First-principles data

At the r²SCAN level, an O atom (neighbours Ga at 1.86 Å (which has 4 O), In at 2.10 Å (5 O), In at 2.14 Å (6 O)) in amorphous In-Ga oxide (In:Ga = 2:1) (defect-free, quenched sample 8) (remark: not checked against measurements; a learned potential made the glass) shows an initial-state O 1s binding-energy shift (relative to its element's mean in the defect-free film) of -0.16 eV.
According to r2SCAN+rVV10, the band of the antisymmetric deformation of SiH3 bonded to Si (4 modes per cell) at the reacting site after the step Si2H6(g) → SiH3* + SiH3* (at the two atoms of one dimer (bare Si and bare Si)) on otherwise H-saturated 2×1 Si0.75Ge0.25(001) surface (in-plane cell area of 2.4 nm²) (remark: the product may have lower forms) has a harmonic wavenumber of the band's lowest mode of 933 cm-1 and a harmonic wavenumber of the band's highest mode of 939 cm-1.
According to rev-vdW-DF2, an ordered monolayer of the thiol C7H8S (R-SH → RS* + ½ H2, R = benzyl) on bare Ir(111) (5.24 molecules per nm², 2 per cell) has a mean number of bonds to the surface of 2.5 per molecule and a mean bond length from the molecule's S to the surface's Ir of 2.48 Å.
According to LAK on r2SCAN geometries, an O atom (bonded to 4 Zn at 1.93 to 2.06 Å) in amorphous InGaZnO_x (In/Ga/Zn molar ratio 2/1/3) (quenched structure 5, no defects) (remark: such values missed their lab check; a learned potential made the glass) has a quadrupole coupling C_Q of ¹⁷O of 1.51 MHz.
At the r2SCAN ΔSCF on r2SCAN+rVV10 geometries level, an O atom (bonded to C and Ti; one of 2 alike) of intact adsorbed Ti(OiPr)4 on pristine C54 TiSi2(001) (surface coverage 0.64 nm⁻²) (remark: not checked against measurements; the thin slab distorts; the surface is metastable, as it has a lower form) shows a core-level O 1s binding-energy shift (relative to O bonded to C and Ti in gaseous Ti(OiPr)4, after adding the adsorbate-free surface's work function) of -1.74 eV, an initial-state part of the O 1s shift (relative to O bonded to C and Ti in gaseous Ti(OiPr)4, after adding the adsorbate-free surface's work function) of 0.22 eV and a final-state (screening) part of the O 1s shift (relative to O bonded to C and Ti in gaseous Ti(OiPr)4, after adding the adsorbate-free surface's work function) of -1.96 eV.
According to r²SCAN, Cd in solid solution in orthorhombic nickel monosilicide (NiSi) (Pnma, No. 62) (chemical potentials bounded by the elemental phases or spontaneous vacancy formation, competing compounds not considered) (remark: this method missed its lab check; this route is in doubt) has an equilibrium activation energy of diffusion by Si vacancies, from its most stable site (Ni-rich) of 2.14 eV and an equilibrium activation energy of diffusion by Si vacancies, from its most stable site (Si-rich) of 3.09 eV.
At the r²SCAN level, an H atom (of a hydroxyl; nearest O at 0.965 and 2.16 Å; its O has In at 2.08 Å (which has 5 O), Ga at 2.13 Å (5 O), In at 2.36 Å (6 O)) at interstitial H (charge -1; as a hydroxyl; nearest metals Ga at 2.5 Å, Ga at 2.7 Å, In at 2.7 Å, In at 2.7 Å and Zn at 2.8 Å) in amorphous InGaZnO_x (In/Ga/Zn molar ratio 1/4/1) (remark: such values missed their lab check, which had only other elements; a learned potential made the glass; metals trap two of the electrons, and in HSE06 such forms are almost never as stable as charge +1; includes a lasting rearrangement of the glass) shows a quadrupole coupling C_Q of ²H of 0.296 MHz and a field-gradient asymmetry η of 0.03.
At the PBEsol ΔSCF on r2SCAN+rVV10 geometries level, a surface Co atom (bonded to 5 Si, and to O of the adsorbate; 0.5 Å below the adsorbate-free surface's top heavy atom) beside reacted RuO4 (split into O3Ru (on Co and Si) and O (on Co and Si)) on Si-terminated bare CoSi2(111) surface (outermost trilayer Si-Co-Si) (surface coverage 0.91 nm⁻²) (remark: its lab check passed, but had no case like this; its calibration, in a metal, may not carry over; other products may be lower) shows a core-level Co 2p3/2 binding energy (from the Fermi level, calibrated to one measured line) of 778.25 eV.
At the r²SCAN level, a N–Zn defect pair (N_O–Zn_Ga) in monoclinic IGZO (InGaZnO4) (P2/m, No. 10) (ordered-cation model, O site with local environment Ga×2, Zn×2, mean 2.03 Å, N↑ − N↓ equivalent to 1 μB at q = -1 and 0 μB at q = -2) (remark: the pair isn't bound at some charges; such values missed their lab check) shows an emission width at 0 K (hole capture at charge -2) of 0.37 eV.
At the HISS level, the C interstitial near the Al2O3/4H-SiC(0001) interface (1.7 Å into the 4H-SiC from interface 2, the C face, (000-1), of 4H-SiC against Al2O3, bonded to 2 C at charge +2, bonded to 2 C + 1 Si at charge -2) (remark: one site in one model; includes a wider rearrangement of the stack; the defect moves or rebonds away from this site; not converged with the cell's size; the same calculation in HSE06 missed its lab check) shows an effective correlation energy U (charge +1) of -0.54 eV, an effective correlation energy U (charge 0) of 0.82 eV and an effective correlation energy U (charge -1) of 1.28 eV.
According to DD-r2SCAN, As on Si's site next to a vacancy of Si in 4H-SiC (P63mc) (on the hexagonal site of Si and the quasi-cubic site of Si, net spin 3 μB at charge 0 and 2 μB at charge -1, in a metastable form at charge -1) (remark: the same atoms are lower as another defect; the spin is unsure; such values missed their lab check) has an emission width at 0 K (electron capture at charge 0) of 0.30 eV and an emission width at 0 K (hole capture at charge -1) of 0.38 eV.
According to DD-PBE0 on HSE06 geometries, W incorporated on the Hf sublattice (W_Hf) in ferroelectric orthorhombic hafnium oxide (charge -3, spin 1/2, about C1 symmetry, nucleus: Hf with 7 O at 2.05 to 2.25 Å, 3.62 Å from the atom with the most spin) (remark: the electron may be partly the host's own) has a net spin on the atom (in its Voronoi cell) of 0.007 electrons.
At the r2SCAN+rVV10 level, the band of the rock of AsH2 bonded to Si (one mode per cell) at the reacting site after the step AsH3(g) → AsH2* + H* (at the two atoms of one dimer (bare Si and bare C)) on clean (2 × 1) Si(001) surface (in-plane cell area of 2.4 nm²) (remark: not checked against measurements; the product may have lower forms) shows an infrared intensity (per cell, field normal to the surface) of 0.1 km/mol.
According to HSE, an O vacancy near the interface of HfO2/SiO2 on Si(001) (model 2) (4.6 Å into the amorphous HfO2 from interface 3, the second interface of SiO2 with HfO2, at a site bonded to 3 Hf, Fermi level at the VBM of Si, against O2 molecules) (remark: one site in one model; not checked against measurements) has a formation energy (charge 0) of 6.76 eV.
According to r2SCAN+rVV10, an O vacancy near the Al2O3/As-terminated GaAs(001) interface (1.8 Å into the amorphous Al2O3 from interface 1, the upper As-terminated (001) face of GaAs against Al2O3, total charge 0, reaction: the O vacancy + H2 → 2 H on its cations) (remark: one path at one site in one model; not checked against measurements) has a reaction energy (final less initial state) of -0.54 eV.
According to ωB97M-V//ωB97X-D3(BJ), the exchange reaction InHCl2(g) + SiH4(g) → InH2Cl(g) + SiH3Cl(g) has a Eckart tunneling factor at the highest transition state (100 °C) of 1.1, a Eckart tunneling factor at the highest transition state (200 °C) of 1.1, a Eckart tunneling factor at the highest transition state (300 °C) of 1 and a Eckart tunneling factor at the highest transition state (400 °C) of 1.
According to r²SCAN, an O atom (bonded to 1 In, 1 Ga and 2 Zn; 2.94 Å from the defect) at interstitial H (charge +1; as a hydroxyl; nearest metals Zn at 2.3 Å, Zn at 2.4 Å, Ga at 2.5 Å, Zn at 2.6 Å and Ga at 2.7 Å) in amorphous InGaZnO_x (In/Ga/Zn molar ratio 1/3/6) (remark: not checked against measurements; a learned potential made the glass; without the cell's charged background, about 0.2 eV higher per unit of positive charge; with the core hole its sign may differ) has an initial-state O 1s binding-energy shift (relative to its element's mean in the defect-free film) of 0.37 eV and an initial-state O 1s binding-energy shift (relative to the same atom without the defect) of -0.03 eV.
According to r2SCAN-D4/SMD//B3LYP-D4, Si-O bond breaking by aqueous F⁻/NH4⁺ etchant in the Si(CH3)2(OH)-OSi(OH)3 cluster model of low-k carbon-doped oxide (associative mechanism, 3 additional explicit waters, preformed etchant complex at 1 mol/L) (remark: this method missed its lab check; the change with temperature is unreliable) has a log10 of the Eyring rate per bond in s⁻¹ (80 °C, 1 mol/L of preassociated etchant) of 1.4.
According to HSE, a C–vacancy defect pair (C_O–V_O) in α-quartz silica (P3221, No. 154) (net magnetization 2 μB (q = 0), 1 μB (q = -1)) (remark: the spin is unsure; such barriers missed their lab check, and real ones can be far lower) has a Marcus capture barrier (electron capture at charge 0) of 1.10 eV, a classical capture barrier from the configuration-coordinate curves (hole capture at charge -1) of 2.42 eV and a Marcus capture barrier (hole capture at charge -1) of 2.14 eV.
At the HSE06 on r2SCAN geometries level, an O atom (bonded to 4 In; 3.09 Å from the defect) at interstitial H (charge -1; as a hydroxyl; nearest metals In at 2.7 Å, In at 2.7 Å, In at 2.9 Å, In at 3.3 Å and In at 3.3 Å) in amorphous In-Zn mixed oxide with a molar In-to-Zn ratio of 5:1 (remark: such values missed their lab check; a learned potential made the glass; metals trap two of the electrons, and in HSE06 such forms are almost never as stable as charge +1; includes a lasting rearrangement of the glass) shows a quadrupole coupling C_Q of ¹⁷O of 2.72 MHz.
According to r2SCAN on HSE06 geometries, a Cu–In defect pair (Cu_Zn–In_Zn) in zinc oxide (ZnO) (charge +1, spin 1/2, about C1 symmetry, nucleus: Zn with 4 O at 1.94 to 2.00 Å, 3.34 Å from the atom with the most spin) has a net spin on the atom (in its Voronoi cell) of 0.000 electrons.
At the r²SCAN level, a Hf–Si defect pair (Hf_Si–Si_N) in beta-silicon nitride (P63/m, No. 176) (q = +3, 3-fold coordinated N site, host N–Si bond lengths 1.73–1.74 Å) (remark: such values missed their lab check) shows an initial-state N 1s binding-energy shift from the perfect crystal (mean over 2 atoms 2.5 Å from the defect's centre, the lower in value of 2 sorts there) of 1.99 eV, an initial-state N 1s binding-energy shift from the perfect crystal (mean over 2 atoms 2.5 Å from the defect's centre, the higher in value of 2 sorts there) of 2.63 eV, an initial-state N 1s binding-energy shift from the perfect crystal (mean over 2 atoms 3.1 Å from the defect's centre) of 1.12 eV, an initial-state N 1s binding-energy shift from the perfect crystal (one atom 3.3 Å from the defect's centre, the lower in value of 2 sorts there) of 2.09 eV, an initial-state N 1s binding-energy shift from the perfect crystal (one atom 3.3 Å from the defect's centre, the higher in value of 2 sorts there) of 2.18 eV and an initial-state N 1s binding-energy shift from the perfect crystal (mean over 2 atoms 3.4 Å from the defect's centre, the lower in value of 2 sorts there) of 1.25 eV.
At the r²SCAN level, a Zn atom (bonded to 4 O; 3.80 Å from the defect) at an O vacancy (charge 0; the missing O was bonded to 1 Ga and 3 Zn; nearest metals Zn at 1.6 Å, Zn at 1.7 Å, Ga at 1.8 Å, Zn at 2.3 Å and Zn at 3.5 Å) in amorphous Ga-Zn mixed oxide with a molar Ga-to-Zn ratio of 1:2 (remark: such values missed their lab check; a learned potential made the glass) shows a quadrupole coupling C_Q of ⁶⁷Zn of -21.4 MHz and a field-gradient asymmetry η of 0.49.
According to r2SCAN+rVV10, Pca2₁ HfO2 with 6.25% Ba on cation sites, compensated by vacancies on 3.12% of O sites ((001) film, -2% biaxial strain, one Hf30Ba2O62 SQS) (remark: not checked against measurements) has a lattice constant a of 5.173 Å, a lattice constant b of 4.913 Å and a lattice constant c of 5.171 Å.
At the harmonic transition-state theory on r2SCAN+rVV10//rev-vdW-DF2 level, the decomposition step of surface-bound cyclic CCCHCHCHCH to cyclic CCCCHCHCH plus adsorbed H on Si/Ti-terminated Ti5Si3(0001) (remark: the same calculation in rev-vdW-DF2 missed its lab check on barriers; run without spin, with rev-vdW-DF2's change with spin added; the program warned about an electronic state) shows a log10 of the forward rate constant in s⁻¹ (200 °C) of 0.0, a log10 of the forward rate constant in s⁻¹ (300 °C) of 2.2, a log10 of the forward rate constant in s⁻¹ (400 °C) of 3.7 and a log10 of the backward rate constant in s⁻¹ (300 °C, per site at unit coverages) of -5.5.
According to ωB97M-V/SMD//B3LYP-D4, the first transition state in the aqueous cleavage of the Mo-O bond of MoO2(OH)-OMoO2OH (a cluster model of MoO3) by H3PO4 (4 further explicit waters, etchant at 1 mol/L, a path on which the metal first binds the new group; at this point: Mo-O forms) has a Mo-O Wiberg bond order (bond to the leaving group) of 0.85, an intrinsic atomic orbital charge on the central Mo of 1.95 e, an intrinsic atomic orbital charge on the leaving O of -0.81 e and a Mo-O Wiberg bond order (forming bond) of 0.04.
At the binary-encounter-Bethe (BEB) theory on G0W0 levels//ωB97X-D3(BJ) level, gaseous SiH2BrI (name: bromoiodosilane) (remark: not checked against measurements) shows an electron energy at the peak of the ionization cross section of 57 eV.
At the r²SCAN level, interstitial H near the interface of amorphous ZrO2 on amorphous Al2O3 (0.3 Å into the amorphous Al2O3 from interface 2, bonded to 1 O at charge +1, bonded to 2 Zr at charge -1) (remark: one site in one model; the H stays a proton, with its electrons on the stack's own atoms; its depth differs with its charge; the same calculation in HSE06 missed its lab check) shows an effective correlation energy U (charge 0) of -3.37 eV.
At the r2SCAN with semicore states level, an O atom (bonded to 3 In and 1 Ga at 1.98 to 2.29 Å) in amorphous InGaZnO_x (In/Ga/Zn molar ratio 2/3/1) (quenched structure 4, no defects) (remark: such values missed their lab check; a learned potential made the glass) shows a quadrupole coupling C_Q of ¹⁷O of -0.76 MHz.
At the r2SCAN-D4/SMD//B3LYP-D4 level, the oxidative attack of H2O2 on the In–Sb bond of the InCl2(H2O)–SbH2 cluster model of InSb in water (3 extra explicit H2O, [etchant] = 1 M, multistep oxidation, not the lowest path found) (remark: this method missed its lab check; the vibrations don't confirm a saddle; the metal has fewer neighbors than in many solids, so may react far more easily than its film; the metal may hold too few waters; ωB97M-V's barriers on metals are below measured ones) shows a Gibbs energy barrier at 25 °C (largest rise from the reactants or any minimum reached first) of 59.0 kJ/mol.
At the ωB97M-V/SMD//B3LYP-D4 level, the oxidative reaction of H2O2 with the Si–H bond of the silicon model cluster SiH(SiH3)2–H in aqueous medium (explicit solvation by 6 extra waters, 1 molar etchant, oxidation in more than one elementary step) (remark: this method missed its lab check) shows an electronic energy of the reactant complex relative to the separated reactants of -18.6 kJ/mol, an electronic energy of the first transition state relative to the separated reactants (Si-O forms) of 50.9 kJ/mol, an electronic energy of the intermediate relative to the separated reactants (adduct) of 46.9 kJ/mol, an electronic energy of the second transition state relative to the separated reactants (H-O forms, Si-H breaks, O-O breaks and H transfer) of 94.9 kJ/mol and an electronic energy of the product complex relative to the separated reactants of -441.6 kJ/mol.
According to r2SCAN-D4/SMD//B3LYP-D4, Si-H cleavage by HF(aq) in SiH2(OH)-H (3 additional explicit H₂O, etchant at 1 mol L⁻¹, associative reaction path) (remark: this method missed its lab check) has a Gibbs energy barrier at 25 °C (largest rise from the reactants or any minimum reached first) of 45.7 kJ/mol and a log10 of the Eyring rate per bond in s⁻¹ (25 °C, 1 mol/L of etchant) of 4.8.